Q: What does r2SCAN give for Ba4AgHgGeSb (space group #160)?
A: The total magnetic moment per atom is 0.00 Bohr magnetons per atom.

Task: estimate the r2SCAN result for Cs2SrSiS4 (space group #121).
Answer: total magnetic moment per atom 0.00 Bohr magnetons per atom

Q: What does r²SCAN+rVV10 give for Cd3In (space group #63)?
A: The total magnetic moment per atom is 0.00 Bohr magnetons per atom.

Task: estimate the r2SCAN result for LuWC2 (space group R-3m).
Answer: total magnetic moment per atom 0.00 Bohr magnetons per atom

Q: What does r2SCAN give for Lu3O4F (space group #12)?
A: The total magnetic moment per atom is 0.00 Bohr magnetons per atom.

Q: What does PBEsol give for LiCuSb (space group #216)?
A: The total magnetic moment per atom is 0.00 Bohr magnetons per atom.

Q: What does r²SCAN+rVV10 give for RbTlIn2Se4 (space group #97)?
A: The total magnetic moment per atom is 0.00 Bohr magnetons per atom.

Task: estimate the r2SCAN result for AcSeS (space group #62).
Answer: total magnetic moment per atom 0.00 Bohr magnetons per atom

Q: What does r2SCAN give for Sc3Zr3TaN8 (space group P2/m)?
A: The total magnetic moment per atom is 0.00 Bohr magnetons per atom.

Q: What does r²SCAN+rVV10 give for Mg2(NO3)(OH)3 (space group #4)?
A: The total magnetic moment per atom is 0.00 Bohr magnetons per atom.

Task: estimate the r2SCAN result for Mg3InGaSn3Sb8 (space group #81).
Answer: total magnetic moment per atom 0.00 Bohr magnetons per atom

Task: estimate the r2SCAN result for V2FeB2 (space group #127).
Answer: total magnetic moment per atom 0.00 Bohr magnetons per atom